According to GGA-PBEsol, K$_{3}$Re$_{2}$OBr$_{10}$ (I4/mmm, No. 139) (-3% [001] uniaxial strain, lateral dimensions fixed) has a maximum local spin moment of 1.098 Bohr magnetons, an E(ε) − E(0) of 2.443 meV/atom and a tension-positive uniaxial stress of -0.897 GPa.
At the GGA-PBE level, MgGeO$_{3}$ (R32, No. 155) (biaxial ε$_{∥}$ = +1.6%, (11$\bar{2}$0) plane) shows an E(ε) − E(0) of 4.811 meV/atom and an average in-plane stress (tensile positive) of 4.998 GPa.